| Formula | System | Method | Remark | Ge 3d5/2 binding energy shift relative to Ge bonded to 4 H in gas-phase GeH4, with the work function of the adsorbate-free surface added [eV] |
|---|---|---|---|---|
| Ru(0001), with a quarter layer of O in hcp hollows (2×2) | Ge atom (in GeH3; bonded to 3 H, and to 3 Ru of the surface) of reacted GeH4 (split into GeH3 (on Ru) and H (on Ru)), coverage 0.99 per nm² | RPBE ΔSCF on r2SCAN+rVV10 geometries | not checked against measurements; a 3p hole stands in for the 3d one; other products may be lower | -2.51 |